First-principles data

Cu2 Ga3 Hf1 in Cmmm was studied in DFT (r2SCAN), where its closest Cu–Cu contact distance equals 2.50 angstrom, its closest Cu–Ga contact distance equals 2.60 angstrom and its closest Hf–Ga contact distance equals 2.75 angstrom.

manganic sulfate (Mn2(SO4)3) in C2/c was studied in hybrid DFT (HSE06), where its largest magnitude of the magnetisation integrated over one Mn-centred atomic sphere equals 3.36 μB.